DFT results

At the LDA on rescaled PBEsol geometries level, the step running along the [010] direction on the (100) facet of platinum (Pt) in Fm3̄m, No. 225 (unreconstructed, one layer high, from the vicinal (301) surface with terraces 5.9 Å wide) (remark: such dipoles came out smaller than the few measured ones) shows a step dipole per period along the edge (positive values lower the work function) of 0.125 D.